Al(hfac) adsorbed on Al/Cu-terminated θ-CuAl2(101) (hfac: hexafluoroacetylacetonate) was studied in rev-vdW-DF2, where its longest C-C bond length in the adsorbate equals 1.52 Å and its longest intra-adsorbate C-F bond length equals 1.38 Å.
Within rev-vdW-DF2, adsorbed Si(CH$_{3}$)$_{2}$(OC(CF$_{3}$)(CHC(CF$_{3}$)(O))) on copper (111) is found to have a longest C-C bond length in the adsorbate of 1.53 Å and a length of the C–F bond in the adsorbed state of 1.36 Å.
chd adsorbed on Ir(111) precovered with 3.1 acac per nm² (1.61 nm² cell, acac: acetylacetonate, chd: 1,3-cyclohexadiene) was studied in rev-vdW-DF2 (remark: the layer has a lower arrangement that the search missed; the search may have missed a lower arrangement of the layer), where its longest C-C bond length in the adsorbate equals 1.53 Å.
Within rev-vdW-DF2, Mo(PhEt)2 adsorbed on Mo(110) precovered with 9.1 CO per nm² (1.75 nm² cell, PhEt: ethylbenzene) (remark: includes a transfer of charge that depends on the cell, and is probably overstated) is found to have a longest C-C bond length in the adsorbate of 1.53 Å and a longest intra-adsorbate Mo-C bond length of 2.32 Å.